First-principles data

Compound & Space group & Method & Heat of formation [eV atom⁻¹] \\
\hline
orthorhombic Na$_2$LiNbO$_4$ & C222$_1$ & DFT (r2SCAN) & -2.45 \\
tetragonal CPO$_2$NF$_2$ & I$\bar{4}$ & r²SCAN+D4 & -1.68 \\
hexagonal Np$_2$Ir$_3$Sn & P6$_3$/mmc & DFT (r2SCAN) & -0.70 \\
orthorhombic K$_3$Cu$_8$S$_8$ & Imm2 & DFT (r2SCAN) & -0.58 \\
CoSnC4O4Cl3 & R3 & r²SCAN+rVV10 & -0.85 \\
rhombohedral NaFe$_2$NbO$_6$ & R3 & r²SCAN+U & -2.21 \\
Al9Co2Ce & P6/mmm & DFT (r2SCAN) & -0.39 \\
monoclinic LiV$_3$O$_4$ & C2/m & r²SCAN+U & -2.32 \\